Calculated properties

- Cr₆SnSi (P3): HSEsol (remark: doubtful: it includes the strain energy of another functional's geometry) ΔE relative to the Pm-3 configuration -15.50 meV/atom